{"compound": "Y3Sb2Te", "system": "thin (10-10)-oriented layer, around 11 Å thick, {211} surface in the parent cubic setting, substitutional Lu on the outermost Y sites", "method": "DFT (r2SCAN)", "work function [eV]": 4.19}
{"compound": "Pb3Zr5Te", "space_group": "P6_3/mcm", "system": "Hf replacing Zr (8-fold site), substitution level 1/20", "method": "DFT-PBEsol", "electronic DOS in a window of about ±0.4 eV centered on the Fermi energy [states/eV per atom]": 0.510}
{"compound": "CsGeSbBr6", "space_group": "P312", "system": "(11-20) surface, 3.6 Å film", "method": "hybrid DFT (HSE06)", "E_vac − E_VBM [eV]": 6.41}
{"compound": "wolframite-type ScTaO4", "space_group": "P2/c", "system": "As substituting for Sc, 1 in 4", "method": "DFT (r2SCAN)", "substitutional energy [eV]": 7.98}